crystal  symmetry  case  method  remark  highest zone-center phonon [cm⁻¹]
Ir5 Ta1  C2/m  -  DFT (PBEsol)  without LO-TO splitting  179
Au2 Ga1 Mn1  Fm-3m  in the unit cell of MnCu2Ga  hybrid DFT (HSE06)  without LO-TO splitting  262
Mg3 Sc1 Y2  P4/mmm  -  MACE-MPA-0 (machine-learned potential)  without LO-TO splitting  227
Ga1 Mg1 Rh1 Ti1  F-43m  -  PET-OMAD-S (machine-learned potential)  without LO-TO splitting  331
Hg5S3Te2  R3m  -  DFT (PBEsol)  without LO-TO splitting  268
ordered LaAl0.25Ga0.75  Cm  biaxial ε∥ = +2%, (001) plane  DFT (r2SCAN)  without LO-TO splitting  254
C3 Ta2 Zr1  Immm  -  DFT (r2SCAN)  without LO-TO splitting  635
BaLa2Ga3  P4/mmm  on the lattice of CaLa2Ga3  DFT (r2SCAN)  without LO-TO splitting  142
In2AlGaSe4  I-42m  -  DFT (r2SCAN)  without LO-TO splitting  393
GeSb2Se4  R-3m  -0.75% uniaxial strain along [0001]  r2SCAN+rVV10  without LO-TO splitting  210
Cu2 Ge1 S2 Se2 Zn1  Fmm2  -  DFT (r2SCAN)  without LO-TO splitting  336
ordered Sc0.6Al0.4N  R-3m  biaxial ε∥ = +2%, (0001) plane  CHGNet 0.3.0+D3(BJ) (machine-learned potential)  without LO-TO splitting  686
Bi3 Sc1 Se4 Te2  Cm  -  r2SCAN+D3(BJ)  without LO-TO splitting  232
Br4 S3 Se1 Zn4  P1  -  DFT (PBEsol)  without LO-TO splitting  453
B1 In1 Nb1 Ti2  P4/mmm  -  DFT (PBEsol)  without LO-TO splitting  698
ordered AuMg0.5Zn0.5  P4/mmm  in the unit cell of Au2AgZn  SOGGA  without LO-TO splitting  255